Formula & Case & Theory & Remark & Result \\
\hline
defect complex of Sn_Ga and F near the interface of amorphous Al$_{2}$O$_{3}$ on amorphous InGaZnO$_{4}$ & in the amorphous InGaZnO$_{4}$, 0.6 Å away from interface 1 & HSE06 hybrid DFT & one site in one model; not checked against measurements & binding energy (positive if bound) relative to a free F atom (Fermi level at mid-gap of amorphous InGaZnO4) 1.29 eV; binding energy (positive if bound) relative to a free F atom (Fermi level at the CBM of amorphous InGaZnO4) 2.60 eV \\
aluminum on gallium's site with extra fluorine near the interface of amorphous SiO$_{2}$ on amorphous InGaZnO$_{4}$, model 2 & in the amorphous InGaZnO$_{4}$, 2.3 Å away from interface 1 & HISS & one site in one model; includes a wider rearrangement of the stack; its depth differs with its charge; not checked against measurements & binding energy (positive if bound) relative to a free F atom (Fermi level at the VBM of amorphous InGaZnO4) 5.53 eV \\